Simulation summary

1. RbNaAuBi (Ama2): r2SCAN meta-GGA (remark: without LO-TO splitting) highest-frequency Γ mode without LO–TO splitting 151 cm⁻¹
2. La₂Au₃Ag (Pmm2), on the lattice of La2Au3Cu: EV93 DOS within ~0.2 eV of EF 0.724 states/eV per atom
3. Sc₂HfInC (P4/mmm): r2SCAN meta-GGA DOS within ~0.4 eV of EF 0.393 states/eV per atom
4. chalcopyrite BeSnAs₂: HSE06 hybrid DFT calculated energy band gap 1.36 eV